interstitial H near the interface of amorphous Al2O3 on ZnO(11-20), 5.5 Å into the ZnO from interface 1, bonded to 1 O at charge +1, bonded to 3 Zn at charge -1 by HSE06 (remark: one site in one model; shallow levels aren't counted) => defect charge q stable over the whole ZnO bandgap 1 e